Calculated properties

Cu11In9 (space group P2/m) by RPBE (remark: −1.14 eV and −0.75 eV on other faces) -> DFT-RPBE HCOO adsorption energy -0.70 eV